t-HfO2 (001) slab in vacuum (P42/nmc, 6 cation layers), Miller indices based on a 3.6 × 3.6 × 5.2 Å unit cell, relaxed in-plane lattice constants, areas taken before relaxation, unpassivated by PBEsol on r2SCAN+rVV10 geometries (remark: not checked against measurements; the film left that phase as it relaxed, and what it became depends on the search) => slab energy in excess of the bulk crystal divided by the total area of both surfaces 0.890 J m⁻², ΔE vs. bulk monoclinic (P21/c) 370.2 meV per cation, vacuum-level difference ΔE_vac between the two sides (absolute value) 0.00 eV
t-Hf0.5Zr0.5O2 (100) slab in vacuum (P42/nmc, 4 cation layers), indices based on a 3.6 × 3.6 × 5.2 Å unit cell, layered Hf/Zr ordering, bare surfaces by LDA on r2SCAN+rVV10 geometries (remark: not checked against measurements; the film left that phase as it relaxed, and what it became depends on the search) => slab energy in excess of the bulk crystal divided by the total area of both surfaces 1.353 J m⁻², ΔE vs. bulk monoclinic (P21/c) 867.4 meV per cation, vacuum-level difference ΔE_vac between the two sides (absolute value) 0.00 eV
free-standing ZrO2 slab (parent phase: polar orthorhombic Pca21, orientation: (001), cation layers: 6), 27 Å² surface cell, each face with 2 O replaced at 2 F per O, polar along [001], faces identified by polarization as cut by LDA on r2SCAN+rVV10 geometries (remark: not checked against measurements; the film left that phase as it relaxed, and what it became depends on the search) => area-normalized excess energy ΔE/2A (average of both faces, relative to the crystal and free HF and H2O at 0 K) -1.577 J m⁻², energy measured from bulk monoclinic (P21/c) and reservoirs of free HF and H2O at 0 K -397.8 meV per cation, vacuum-level shift on going from the negatively to the positively polarised face 0.00 eV
a free-standing (100) film of 2 cation layers cut from brookite (Pbca) TiO2, indexed on a 9.2 × 5.4 × 5.1 Å cell, bare by r2SCAN on r2SCAN+rVV10 geometries (remark: not checked against measurements; the film left that phase as it relaxed, and what it became depends on the search) => slab energy in excess of the bulk crystal divided by the total area of both surfaces 0.805 J m⁻², vacuum-level difference ΔE_vac between the two sides (absolute value) 0.00 eV